DFT results

Na replacing Ga in monoclinic Ga2O3 (in its lowest form at each charge) was studied in DD-r2SCAN (remark: not checked against measurements), where its lowest principal elastic dipole moment at charge 0 (positive sign: defect expands the lattice) equals 3.3 eV, its middle principal value of the elastic dipole tensor Pij at q = 0 (positive = expands the crystal) equals 12.8 eV and its P1 in the 0 charge state (elastic dipole principal values ordered P1 ≥ P2 ≥ P3, positive for dilatation of the crystal) equals 16.4 eV.
Within DFT-r2SCAN, Fe at an interstitial site in ZrHfO4 (Pc) (an ordered alloy, in the lowest form on its migration path) (remark: a rival form or path lies close; the supercell may bias an open shell's anisotropy; not checked against measurements) is found to have a lowest principal elastic dipole moment at charge 0 (positive sign: defect expands the lattice) of 12.4 eV, a middle principal value of the elastic dipole tensor Pij at q = 0 (positive = expands the crystal) of 13.9 eV and a P1 in the 0 charge state (elastic dipole principal values ordered P1 ≥ P2 ≥ P3, positive for dilatation of the crystal) of 15.8 eV.
Sb on Cu's site in θ-CuAl2 (I4/mcm) was studied in RPBE (remark: not checked against measurements), where its algebraically smallest eigenvalue of Pij, the elastic dipole tensor (positive if the crystal expands) equals 10.5 eV, its middle principal value of the elastic dipole tensor Pij (positive = expands the crystal) equals 10.5 eV and its largest eigenvalue of the defect force-dipole tensor (positive when the defect expands the lattice) equals 17.9 eV.
Se replacing O in monoclinic ZrO2 (P21/c) (in its lowest form at each charge) was studied in DFT-r2SCAN (remark: the supercell may bias an open shell's anisotropy; not checked against measurements), where its minimum principal component of the elastic dipole tensor, charge state -1, Fermi level at the valence band maximum (positive for expansion) equals 1.3 eV, its elastic dipole tensor, middle principal component, q = -1, EF at VBM, positive if the defect expands the lattice equals 12.7 eV and its P_max(q = -1, EF = E_VBM), largest eigenvalue of the elastic dipole tensor (positive = expansion) equals 27.2 eV.
Within DFT-r2SCAN, a vacancy of Sc in cubic Sc2O3 (Ia-3) (in its lowest form at each charge) (remark: not checked against measurements) is found to have a minimum principal component of the elastic dipole tensor, charge state -3, Fermi level at the valence band maximum (positive for expansion) of 8.4 eV, an elastic dipole tensor, middle principal component, q = -3, EF at VBM, positive if the defect expands the lattice of 8.4 eV and a P_max(q = -3, EF = E_VBM), largest eigenvalue of the elastic dipole tensor (positive = expansion) of 16.5 eV.
Mg on Si's site in diamond cubic Si (Fd-3m) (in its lowest form at each charge) was studied in DFT-HSE06, where its lowest principal elastic dipole moment at charge 0 (positive sign: defect expands the lattice) equals 4.8 eV, its middle principal value of the elastic dipole tensor Pij at q = 0 (positive = expands the crystal) equals 4.8 eV and its P1 in the 0 charge state (elastic dipole principal values ordered P1 ≥ P2 ≥ P3, positive for dilatation of the crystal) equals 11.7 eV.
Au at an interstitial site in 4H-SiC (in the lowest form on its migration path) was studied in DFT-HSE06 (remark: a rival form or path lies close; not checked against measurements), where its minimum principal component of the elastic dipole tensor, charge state +1, Fermi level at the valence band maximum (positive for expansion) equals 21.1 eV, its elastic dipole tensor, middle principal component, q = +1, EF at VBM, positive if the defect expands the lattice equals 28.7 eV and its P_max(q = +1, EF = E_VBM), largest eigenvalue of the elastic dipole tensor (positive = expansion) equals 40.9 eV.
Within DFT-r2SCAN, P replacing Al in wurtzite AlN (in its lowest form at each charge) (remark: not checked against measurements) is found to have a lowest principal elastic dipole moment at charge 0 (positive sign: defect expands the lattice) of -0.5 eV, a middle principal value of the elastic dipole tensor Pij at q = 0 (positive = expands the crystal) of -0.5 eV and a P1 in the 0 charge state (elastic dipole principal values ordered P1 ≥ P2 ≥ P3, positive for dilatation of the crystal) of 14.4 eV.
A vacancy of Al next to interstitial H in theta-Al2O3 (C2/m) (in its lowest form at each charge) was studied in DD-r2SCAN (remark: not checked against measurements), where its minimum principal component of the elastic dipole tensor, charge state -2, Fermi level at the valence band maximum (positive for expansion) equals -20.4 eV, its elastic dipole tensor, middle principal component, q = -2, EF at VBM, positive if the defect expands the lattice equals 1.5 eV and its P_max(q = -2, EF = E_VBM), largest eigenvalue of the elastic dipole tensor (positive = expansion) equals 10.8 eV.
Within DD-r2SCAN, interstitial H next to interstitial N in monoclinic HfO2 (P21/c) (in its lowest form at each charge) (remark: the pair may not be bound; the supercell may bias an open shell's anisotropy; not checked against measurements) is found to have a minimum principal component of the elastic dipole tensor, charge state +3, Fermi level at the valence band maximum (positive for expansion) of 2.7 eV, an elastic dipole tensor, middle principal component, q = +3, EF at VBM, positive if the defect expands the lattice of 11.4 eV and a P_max(q = +3, EF = E_VBM), largest eigenvalue of the elastic dipole tensor (positive = expansion) of 16.9 eV.
Within DFT-HSE06, H at an interstitial site in zincblende CdTe (in its lowest form at each charge) (remark: not checked against measurements) is found to have a minimum principal component of the elastic dipole tensor, charge state +1, Fermi level at the valence band maximum (positive for expansion) of 5.0 eV, an elastic dipole tensor, middle principal component, q = +1, EF at VBM, positive if the defect expands the lattice of 5.0 eV and a P_max(q = +1, EF = E_VBM), largest eigenvalue of the elastic dipole tensor (positive = expansion) of 6.5 eV.
Within DD-r2SCAN, O replacing N adjacent to P replacing Si in β-Si3N4 (in its lowest form at each charge) (remark: not checked against measurements) is found to have a lowest principal elastic dipole moment at charge 0 (positive sign: defect expands the lattice) of -8.8 eV, a middle principal value of the elastic dipole tensor Pij at q = 0 (positive = expands the crystal) of 0.5 eV and a P1 in the 0 charge state (elastic dipole principal values ordered P1 ≥ P2 ≥ P3, positive for dilatation of the crystal) of 7.4 eV.
Within DD-r2SCAN, B replacing Mg adjacent to F replacing O in rocksalt MgO (in its lowest form at each charge) (remark: not checked against measurements) is found to have a lowest principal elastic dipole moment at charge 0 (positive sign: defect expands the lattice) of -1.8 eV, a middle principal value of the elastic dipole tensor Pij at q = 0 (positive = expands the crystal) of 11.5 eV and a P1 in the 0 charge state (elastic dipole principal values ordered P1 ≥ P2 ≥ P3, positive for dilatation of the crystal) of 22.4 eV.
B at an interstitial site in hexagonal GaN (in the lowest form on its migration path) was studied in DFT-HSE06 (remark: a rival form or path lies close; not checked against measurements), where its minimum principal component of the elastic dipole tensor, charge state +1, Fermi level at the valence band maximum (positive for expansion) equals 11.5 eV, its elastic dipole tensor, middle principal component, q = +1, EF at VBM, positive if the defect expands the lattice equals 15.3 eV and its P_max(q = +1, EF = E_VBM), largest eigenvalue of the elastic dipole tensor (positive = expansion) equals 25.4 eV.
Interstitial N in wurtzite ZnO (P63mc) (in its lowest form at each charge) was studied in DD-r2SCAN (remark: not checked against measurements), where its minimum principal component of the elastic dipole tensor, charge state +1, Fermi level at the valence band maximum (positive for expansion) equals 12.9 eV, its elastic dipole tensor, middle principal component, q = +1, EF at VBM, positive if the defect expands the lattice equals 13.7 eV and its P_max(q = +1, EF = E_VBM), largest eigenvalue of the elastic dipole tensor (positive = expansion) equals 16.6 eV.
Fe replacing Ga in ZnGaInO4 (P2/m) (with its cations ordered, in its lowest form at each charge) was studied in DFT-HSE06 (remark: the supercell may bias an open shell's anisotropy; not checked against measurements), where its lowest principal elastic dipole moment at charge 0 (positive sign: defect expands the lattice) equals 1.2 eV, its middle principal value of the elastic dipole tensor Pij at q = 0 (positive = expands the crystal) equals 1.6 eV and its P1 in the 0 charge state (elastic dipole principal values ordered P1 ≥ P2 ≥ P3, positive for dilatation of the crystal) equals 2.0 eV.
A vacancy of Ge next to interstitial H in alpha-quartz GeO2 (P3121) (in its lowest form at each charge) was studied in DD-r2SCAN (remark: the supercell may bias an open shell's anisotropy; not checked against measurements), where its lowest principal elastic dipole moment at charge 0 (positive sign: defect expands the lattice) equals -11.2 eV, its middle principal value of the elastic dipole tensor Pij at q = 0 (positive = expands the crystal) equals -2.4 eV and its P1 in the 0 charge state (elastic dipole principal values ordered P1 ≥ P2 ≥ P3, positive for dilatation of the crystal) equals 7.1 eV.
Within DFT-HSE06, a vacancy on the In sublattice adjacent to H at an interstitial site in bixbyite In2O3 (Ia-3) (in its lowest form at each charge) (remark: not checked against measurements) is found to have a minimum principal component of the elastic dipole tensor, charge state -2, Fermi level at the valence band maximum (positive for expansion) of 0.1 eV, an elastic dipole tensor, middle principal component, q = -2, EF at VBM, positive if the defect expands the lattice of 5.0 eV and a P_max(q = -2, EF = E_VBM), largest eigenvalue of the elastic dipole tensor (positive = expansion) of 5.9 eV.
C at an interstitial site in zircon-type HfSiO4 (in the lowest form on its migration path) was studied in DFT-r2SCAN (remark: a rival form or path lies close; not checked against measurements), where its minimum principal component of the elastic dipole tensor, charge state -2, Fermi level at the valence band maximum (positive for expansion) equals 10.7 eV, its elastic dipole tensor, middle principal component, q = -2, EF at VBM, positive if the defect expands the lattice equals 15.3 eV and its P_max(q = -2, EF = E_VBM), largest eigenvalue of the elastic dipole tensor (positive = expansion) equals 22.7 eV.
Si replacing La in A-type La2O3 (in its lowest form at each charge) was studied in DD-r2SCAN (remark: not checked against measurements), where its minimum principal component of the elastic dipole tensor, charge state -1, Fermi level at the valence band maximum (positive for expansion) equals 0.6 eV, its elastic dipole tensor, middle principal component, q = -1, EF at VBM, positive if the defect expands the lattice equals 2.0 eV and its P_max(q = -1, EF = E_VBM), largest eigenvalue of the elastic dipole tensor (positive = expansion) equals 7.4 eV.
Within DFT-r2SCAN, Ru at an interstitial site in BN (F-43m) (in the lowest form on its migration path) (remark: a rival form or path lies close; not checked against measurements) is found to have a minimum principal component of the elastic dipole tensor, charge state +1, Fermi level at the valence band maximum (positive for expansion) of 40.0 eV, an elastic dipole tensor, middle principal component, q = +1, EF at VBM, positive if the defect expands the lattice of 57.1 eV and a P_max(q = +1, EF = E_VBM), largest eigenvalue of the elastic dipole tensor (positive = expansion) of 81.1 eV.
Pd replacing Al in L12 ScAl3 (Pm-3m) was studied in DFT-r2SCAN (remark: not checked against measurements), where its algebraically smallest eigenvalue of Pij, the elastic dipole tensor (positive if the crystal expands) equals -2.3 eV, its middle principal value of the elastic dipole tensor Pij (positive = expands the crystal) equals 0.1 eV and its largest eigenvalue of the defect force-dipole tensor (positive when the defect expands the lattice) equals 0.1 eV.
A vacancy of P in zinc-blende GaP (F-43m) (in its lowest form at each charge) was studied in DD-r2SCAN (remark: not checked against measurements), where its minimum principal component of the elastic dipole tensor, charge state -1, Fermi level at the valence band maximum (positive for expansion) equals -16.8 eV, its elastic dipole tensor, middle principal component, q = -1, EF at VBM, positive if the defect expands the lattice equals -16.8 eV and its P_max(q = -1, EF = E_VBM), largest eigenvalue of the elastic dipole tensor (positive = expansion) equals -0.5 eV.
Within DFT-HSE06, F replacing O adjacent to F replacing O in quartz (SiO2) (P3221) (in its lowest form at each charge) (remark: the pair may not be bound; not checked against measurements) is found to have a minimum principal component of the elastic dipole tensor, charge state -2, Fermi level at the valence band maximum (positive for expansion) of -11.3 eV, an elastic dipole tensor, middle principal component, q = -2, EF at VBM, positive if the defect expands the lattice of -2.0 eV and a P_max(q = -2, EF = E_VBM), largest eigenvalue of the elastic dipole tensor (positive = expansion) of 6.3 eV.